Simulation summary

amorphous form of Ga₂O₃, Ga atom (neighbours O at 1.88, 1.94, 2.08 and 2.31 Å; nearest metal Ga at 2.99 Å; 1.89 Å from the defect) with the most spin in its sphere at an O vacancy (charge +1; the missing O was bonded to 3 Ga; nearest metals Ga at 1.9 Å, Ga at 2.3 Å, Ga at 2.9 Å, Ga at 3.2 Å and Ga at 3.5 Å)
functional: r2SCAN meta-GGA
remark: a learned potential made the glass; this form is never the stable one in HSE06
s-orbital spin population in the atom's PAW sphere: 0.206 electrons
p-orbital spin population in the atom's PAW sphere: 0.127 electrons
d-orbital spin population in the atom's PAW sphere: 0.000 electrons

MeSH adsorbed on bare Cu(111), non-dissociative adsorption, θ = 1.14 nm⁻²
functional: rev-vdW-DF2
shortest bond from adsorbate S to surface Cu: 2.35 Å